## (010) AgNi(SO4)2 surface in P-1, No. 2, terminated by O (out of SO) over S (out of SO) and O
DFT (r2SCAN) results
out-of-plane displacement of outer oxygen atoms (positive away from the slab centre): -0.10 angstrom

## (103) AuInSe2 surface in I-42m, No. 121, terminated by Se over In
r2SCAN+rVV10 results
out-of-plane displacement of outer selenium atoms (positive away from the slab centre): -0.06 angstrom